When rhombohedral Sb2Te3 [R-3m] (-1.6% uniaxial strain along [1-100]) is calculated with r2SCAN0+SOC, the calculated E_g (direct) is 0.508 eV.

We ran PBEsol+D3(BJ) on hexagonal BeZn2STe2 [P63mc] and found that its calculated E_g (direct) is 0.511 eV.